{"compound": "nickel(II) dicyanamide", "space_group": "No. 136", "method": "HSE06", "high-frequency relative permittivity": 2.75, "RI": 1.66, "birefringence δ": 0.425, "electronic zero-frequency reflectivity R(0)": 0.061, "electronic part of the polarisability (αel) [Å³ per formula unit]": 14.2}
{"compound": "ZrSc2N3", "space_group": "No. 71", "method": "r2SCAN", "dNN(Sc–N) [Å]": 2.26, "dNN(Zr–N) [Å]": 2.26}
{"compound": "NdCo2In", "space_group": "Pmma", "method": "PBEsol", "current-weighted carrier mean free path ℓ (300 K) [nm]": 6.4, "current spin polarization (majority spin positive) [%]": 75}
{"compound": "Ba4ZrN4", "space_group": "P-1", "method": "r2SCAN", "dimensionless Fröhlich coupling strength for electrons": 2.10, "binding energy of the electron polaron [meV]": 86, "hole Fröhlich coupling constant": 2.45, "polaron binding energy Ep (holes) [meV]": 99, "hole polaron effective mass [m0]": 2.0, "averaged LO-phonon energy ELO [meV]": 39}
{"compound": "LiNbO3-type ZnTiO3", "space_group": "R3c", "method": "r2SCAN", "theoretical Eg (direct) [eV]": 3.34, "measured": "ZnTiO3 (R-3): band gap = 3.1 eV"}
{"compound": "In3ScS6", "space_group": "No. 146", "system": "T = 600 K", "method": "r2SCAN", "phonon thermal conductivity [W/(m K)]": 1.5, "lattice thermal conductivity κ_pure of isotopically pure material [W/(m K)]": 1.5, "lattice thermal conductivity of a polycrystal with 100 nm grains [W/(m K)]": 1.1, "phonon thermal diffusivity Dph [mm²/s]": 0.80, "volumetric heat capacity at constant volume [MJ/(m³ K)]": 1.84, "mode-heat-capacity-weighted average anharmonic linewidth as a percentage of frequency": 6.5}
{"compound": "Cd4Te3Se", "space_group": "No. 25", "system": "holes", "method": "HSE06 + SOC", "absolute Seebeck coefficient S(T = 300 K) at doping level N = 1e+18 cm⁻³ [μV/K]": 425, "absolute Seebeck coefficient S(T = 300 K) at doping level N = 1e+19 cm⁻³ [μV/K]": 243, "absolute Seebeck coefficient S(T = 300 K) at doping level N = 1e+20 cm⁻³ [μV/K]": 113, "absolute Seebeck coefficient S(T = 300 K) at doping level N = 1e+21 cm⁻³ [μV/K]": 26}
{"compound": "Ag2MgSnS4", "space_group": "I-4", "system": "electrons", "method": "HSE06 + SOC", "absolute Seebeck coefficient S(T = 600 K) at doping level N = 1e+18 cm⁻³ [μV/K]": -394, "absolute Seebeck coefficient S(T = 600 K) at doping level N = 1e+19 cm⁻³ [μV/K]": -205, "absolute Seebeck coefficient S(T = 600 K) at doping level N = 1e+20 cm⁻³ [μV/K]": -69}
{"compound": "Zn2HgS3", "space_group": "No. 43", "system": "n-type carriers", "method": "r2SCAN + SOC", "absolute Seebeck coefficient S(T = 600 K) at doping level N = 1e+18 cm⁻³ [μV/K]": -350, "absolute Seebeck coefficient S(T = 600 K) at doping level N = 1e+19 cm⁻³ [μV/K]": -168, "absolute Seebeck coefficient S(T = 600 K) at doping level N = 1e+20 cm⁻³ [μV/K]": -54}
{"compound": "lithium gallosilicate bromide sodalite (Ga3Li4Si3O12Br)", "system": "T = 300 K", "method": "r2SCAN", "phonon thermal conductivity [W/(m K)]": 7.1, "lattice thermal conductivity κ_pure of isotopically pure material [W/(m K)]": 7.1, "lattice thermal conductivity of a polycrystal with 100 nm grains [W/(m K)]": 3.5, "phonon thermal diffusivity Dph [mm²/s]": 3.4, "volumetric heat capacity at constant volume [MJ/(m³ K)]": 2.09, "mode-heat-capacity-weighted average anharmonic linewidth as a percentage of frequency": 1.6}
{"compound": "yttrium trifluoride", "space_group": "No. 63", "system": "n-type carriers", "method": "HSE06 + SOC", "absolute Seebeck coefficient S(T = 300 K) at doping level N = 1e+18 cm⁻³ [μV/K]": -544, "absolute Seebeck coefficient S(T = 300 K) at doping level N = 1e+19 cm⁻³ [μV/K]": -347, "absolute Seebeck coefficient S(T = 300 K) at doping level N = 1e+20 cm⁻³ [μV/K]": -162, "absolute Seebeck coefficient S(T = 300 K) at doping level N = 1e+21 cm⁻³ [μV/K]": -50}
{"compound": "MnCoSe2", "space_group": "No. 115", "method": "r2SCAN+rVV10", "remark": "without LO-TO splitting", "highest-frequency Γ mode without LO–TO splitting [cm⁻¹]": 256}